{"compound": "Ta3V2Ni", "space_group": "Cmmm", "method": "DFT-HSE06", "density of states within about 0.4 eV of the Fermi energy [states/eV per atom]": 0.784}
{"compound": "monoclinic Ba-Sr-Au-Sn compound BaSr3Au4Sn2", "space_group": "C2", "method": "DFT (LDA)", "density of states within about 0.4 eV of the Fermi energy [states/eV per atom]": 0.364}
{"compound": "tetragonal La-Y-In compound LaYIn6", "space_group": "P4/mmm", "system": "Zn atom occupying an In lattice site (next to 8 In, 2 La and 2 Y), 1 of 24 replaced", "method": "r2SCAN+D3(BJ)", "density of states within about 0.4 eV of the Fermi energy [states/eV per atom]": 0.425}
{"compound": "tetragonal Mo-Sn compound MoSn2", "space_group": "I4/mcm", "method": "DFT-HSE06", "density of states within about 0.4 eV of the Fermi energy [states/eV per atom]": 0.288}
{"compound": "cubic Sc-Pt compound ScPt7", "space_group": "Fm-3m", "method": "DFT-HSE06", "density of states within about 0.4 eV of the Fermi energy [states/eV per atom]": 0.732}
{"compound": "trigonal hafnium titanium silicide (HfTiSi)", "space_group": "P31m", "system": "neutral Hf vacancy, 27 atoms per supercell", "method": "optB88-vdW", "density of states within about 0.4 eV of the Fermi energy [states/eV per atom]": 0.803}
{"compound": "NiAs-type SnCu", "space_group": "P63/mmc", "method": "WC", "density of states within about 0.4 eV of the Fermi energy [states/eV per atom]": 0.338}
{"compound": "Co3Ni4Cu", "space_group": "P4mm", "system": "Rh substituting for Co (next to 8 Co and 4 Cu), 8.33% Rh", "method": "AM05", "density of states within about 0.4 eV of the Fermi energy [states/eV per atom]": 1.243, "spin polarization P close to the Fermi level [%]": -58.60, "total spin magnetic moment of the cell [Bohr magnetons]": 27.97, "maximum local spin moment [Bohr magnetons]": 1.692}